Simulation summary

* hexagonal Mn₃Fe₃Ge₂ (P-6m2, hexagonal), As at the Ge position (AsGe) (site 1 of 2), 1 out of 6: PBEsol+DMFT largest lasting moment of a d shell in the paramagnet 2.864 μB, largest instantaneous moment of a d shell 3.224 μB
* La2PdRh (Pm): PBEsol+DMFT largest lasting moment of a d shell in the paramagnet 0.032 μB, largest instantaneous moment of a d shell 1.168 μB, mass enhancement of the quasiparticles 1.018
* triclinic CuClI (P-1, triclinic), (100) surface plane, 12.1 Å thick: PBEsol+DMFT largest lasting moment of a d shell in the paramagnet 0.031 μB, largest instantaneous moment of a d shell 0.335 μB, mass enhancement of the quasiparticles 1.003
* RbNbS3 (Cmc21), (010) surface, 6.1 Å film: PBEsol+DMFT largest lasting moment of a d shell in the paramagnet 0.000 μB, largest instantaneous moment of a d shell 1.639 μB
* trigonal Cr₃HfTi₂N₆ (P3m1, trigonal), neutral vacancy on the Cr sublattice (VCr) (site 1 of 3), 48-atom host supercell: PBEsol+DMFT largest lasting moment of a d shell in the paramagnet 2.654 μB, largest instantaneous moment of a d shell 2.928 μB
* monoclinic Sr₃Al₂P₄ (C2/c, monoclinic), Ti at the Al position (TiAl), doped with 12.5% titanium: PBEsol+DMFT largest lasting moment of a d shell in the paramagnet 0.860 μB, largest instantaneous moment of a d shell 1.629 μB
* HfTi3Mn2 (P4/mmm), (101) surface, 5.7 Å film: PBEsol+DMFT largest lasting moment of a d shell in the paramagnet 3.084 μB, largest instantaneous moment of a d shell 3.364 μB
* TiAuAl (Cmcm): PBEsol+DMFT largest lasting moment of a d shell in the paramagnet 0.436 μB, largest instantaneous moment of a d shell 1.709 μB, mass enhancement of the quasiparticles 1.347
* cubic Ba₃Nb₄O₁₂ (Im-3m, cubic), Ca at the Ba position (CaBa), 1 out of 6: PBEsol+DMFT largest lasting moment of a d shell in the paramagnet 0.129 μB, largest instantaneous moment of a d shell 1.419 μB
* monoclinic V₂IrTe₆ (C2/m, monoclinic), (010) surface plane, 5.9 Å thick: PBEsol+DMFT largest lasting moment of a d shell in the paramagnet 0.452 μB, largest instantaneous moment of a d shell 1.989 μB, mass enhancement of the quasiparticles 1.174
* tetragonal dicobalt boride (I4/mcm, tetragonal), P at the B position (PB), doped with 12.5% phosphorus: PBEsol+DMFT largest lasting moment of a d shell in the paramagnet 0.478 μB, largest instantaneous moment of a d shell 1.502 μB
* rhombohedral Cr₃PtN (R-3m, rhombohedral), O at the N position (ON), 1 out of 7: PBEsol+DMFT largest lasting moment of a d shell in the paramagnet 3.009 μB, largest instantaneous moment of a d shell 3.357 μB
* tetragonal TiNb₃C₂N₂ (I4/mmm, tetragonal): PBEsol+DMFT largest lasting moment of a d shell in the paramagnet 0.108 μB, largest instantaneous moment of a d shell 1.635 μB
* tetragonal Mn₂In₃ (P4/m, tetragonal): PBEsol+DMFT (remark: not the ground state) largest lasting moment of a d shell in the paramagnet 3.637 μB, largest instantaneous moment of a d shell 3.751 μB
* tetragonal MnNi₂Al₃ (P4/mmm, tetragonal): PBEsol+DMFT largest lasting moment of a d shell in the paramagnet 2.132 μB, largest instantaneous moment of a d shell 2.680 μB
* tetragonal CrTiZrN₃ (I4mm, tetragonal): PBEsol+DMFT largest lasting moment of a d shell in the paramagnet 2.610 μB, largest instantaneous moment of a d shell 2.986 μB
* tetragonal Ti₃Rh₂Au (P4/mmm, tetragonal): PBEsol+DMFT largest lasting moment of a d shell in the paramagnet 0.371 μB, largest instantaneous moment of a d shell 1.660 μB
* tetragonal LaPdMnGe₂ (I-4m2, tetragonal): PBEsol+DMFT largest lasting moment of a d shell in the paramagnet 3.510 μB, largest instantaneous moment of a d shell 3.664 μB
* tetragonal MnPt₇Ge₂ (I4/mmm, tetragonal), (100) surface plane, 3.9 Å thick: PBEsol+DMFT largest lasting moment of a d shell in the paramagnet 4.213 μB, largest instantaneous moment of a d shell 4.281 μB
* BaRuV2O8 (P-3m1), (10-10) surface, 4.8 Å film: PBEsol+DMFT largest lasting moment of a d shell in the paramagnet 0.941 μB, largest instantaneous moment of a d shell 1.643 μB
* cubic PtCu₃ (Pm-3m, cubic), Nb at the Pt position (NbPt), 1 out of 8: PBEsol+DMFT largest lasting moment of a d shell in the paramagnet 0.310 μB, largest instantaneous moment of a d shell 1.819 μB
* tetragonal WFePt₂ (P4/mmm, tetragonal), (110) surface plane, 5.8 Å thick: PBEsol+DMFT largest lasting moment of a d shell in the paramagnet 2.868 μB, largest instantaneous moment of a d shell 2.975 μB
* t-selenium, substitutional Mo atom (MoSe), doped with 5.56% molybdenum: PBEsol+DMFT largest lasting moment of a d shell in the paramagnet 1.734 μB, largest instantaneous moment of a d shell 2.354 μB
* rhombohedral Co₃Ni (R-3m, rhombohedral): PBEsol+DMFT largest lasting moment of a d shell in the paramagnet 0.823 μB, largest instantaneous moment of a d shell 1.633 μB, mass enhancement of the quasiparticles 2.218
* rhombohedral MgSc₂MnO₆ (R-3, rhombohedral): PBEsol+DMFT largest lasting moment of a d shell in the paramagnet 2.943 μB, largest instantaneous moment of a d shell 3.144 μB
* D019 Ni₃In, (10-10) surface plane, 9.1 Å thick: PBEsol+DMFT largest lasting moment of a d shell in the paramagnet 0.385 μB, largest instantaneous moment of a d shell 1.025 μB, mass enhancement of the quasiparticles 2.046
* tetragonal NbWO₄ (I4₁md, tetragonal), (110) surface plane, 4.9 Å thick: PBEsol+DMFT largest lasting moment of a d shell in the paramagnet 0.000 μB, largest instantaneous moment of a d shell 1.444 μB, mass enhancement of the quasiparticles 1.036
* Fe3Al2Si (P-3m1): PBEsol+DMFT largest lasting moment of a d shell in the paramagnet 0.318 μB, largest instantaneous moment of a d shell 1.633 μB
* tetragonal WMn₂Si (P4/mmm, tetragonal), neutral vacancy on the Si sublattice (VSi), 32-atom host supercell: PBEsol+DMFT largest lasting moment of a d shell in the paramagnet 0.469 μB, largest instantaneous moment of a d shell 1.921 μB
* trigonal palladium trifluoride (P321, trigonal), Cu at the Pd position (CuPd) (site 1 of 2), 1 out of 9: PBEsol+DMFT largest lasting moment of a d shell in the paramagnet 1.729 μB, largest instantaneous moment of a d shell 1.846 μB
* FeB (Cmcm): PBEsol+DMFT largest lasting moment of a d shell in the paramagnet 0.984 μB, largest instantaneous moment of a d shell 1.925 μB
* CrIr3 (Pm-3m), Ta substituting for Ir, 1 in 24: PBEsol+DMFT largest lasting moment of a d shell in the paramagnet 1.264 μB, largest instantaneous moment of a d shell 2.378 μB